crystal  space group  functional  bulk modulus [GPa]
GeTe3O8  Ia-3  r²SCAN  45
Pd-Al compound Pd2Al  No. 225  GGA-PBEsol  148